First-principles data

| Formula | Case | Functional | Remark | Result |
|---|---|---|---|---|
| W ad-cluster of 5 atoms on Ru(0001) | most stable three-dimensional or standing geometry | r2SCAN+rVV10 | - | shortest W-W distance within the cluster 2.48 Å; shortest distance to a surface Ru atom 2.43 Å; net Bader charge on the cluster 1.61 e; net Hirshfeld spin moment on the cluster 0.0 μB; adhesion energy against the free cluster frozen in this shape (positive if bound) 18.23 eV |
| 3C-SiC (F-43m) with Te on 6.25% of the C sites (3.0×10²¹ cm⁻³) | periodic array of neutral dopants, at the undoped r2SCAN lattice, no spin-orbit coupling | HSE06 on r2SCAN geometries | not checked against measurements | spectral weight kept by the unfolded band (at the Fermi surface) 69 %; share of the band on Te (at the Fermi surface) 7.7 %; share of the band on the replaced atom before doping (at the Fermi surface) 1.4 % |
| hydroxylated (0001) surface of wurtzite ZnO with 5.6 nm⁻² bridging OH, after Br-for-OH exchange of 1.8 nm⁻² | in-plane supercell area: 1.08 nm2 | r2SCAN+rVV10 | a rebuilt layer, which a real surface needn't reach; from a provisional projection; the polar slab has an unscreened field | mean ICOHP of the intact back bonds to O before the modification (surface Zn bonded to 1 Br of the added atoms) -1.82 eV; mean ICOHP of the intact back bonds to O after the modification (surface Zn bonded to 1 Br of the added atoms) -1.94 eV |
| wurtzite gallium mononitride | Si_Ga center, charge +1, C3v symmetry, local vibrational mode: the 4th highest of 5, 2-fold degenerate, in a phonon gap | r2SCAN | its lab check passed, but had no case like this | harmonic wavenumber 397 cm-1; harmonic wavenumber (³⁰Si in place of ²⁸Si at the defect's Si) 392 cm-1 |
| near-interface Si_Zn plus H in an a-HfO2/a-InGaZn4O7 stack | d_int = 2.3 Å (in a-InGaZn4O7, from interface #1) | HSE06 | one site in one model | net spin moment (charge state +3) 0.00 μB |
| third intermediate in the aqueous cleavage of the Si-N bond of Si(NH2)3-NH2 (a cluster model of silicon nitride) by H3PO4 with H3O⁺ | 3 further explicit waters, etchant at 1 mol/L, its parts already together, associative path; at this point: adduct | B3LYP-D4/C-PCM | - | Si-N distance (bond to the leaving group) 1.956 Å; Si-O distance (new bond) 1.646 Å; angle between the new bond and the bond to the leaving group 87 degrees |
| absorbed moisture (a single H2O, molecular or as two -OH groups) in amorphous indium-gallium-zinc oxide with a metal atom ratio of 3:1:1 | at a site beside a void where it rests at charge 0 as two hydroxyls, with O bonded to In at 2.18 Å, In at 2.25 Å, In at 2.27 Å, and O bonded to In at 2.20 Å, In at 2.21 Å, Fermi level at the conduction band minimum, against water vapour | HSE06 (relaxed in HSE06) | a learned potential made the glass; not checked against measurements, and a related check on crystals missed; without dispersion; one site in one model | formation energy (charge 0) -1.24 eV |
| gaseous Ti(NEt2)4 | - | PBE0-D3(BJ) | - | dipole moment 0.37 D; HOMO energy -5.61 eV; calculated HOMO-LUMO gap 5.08 eV; zero-point energy 1457.2 kJ/mol; standard entropy at 298 K 799 J/(mol K); harmonic wavenumber of the strongest infrared band 3122 cm-1 |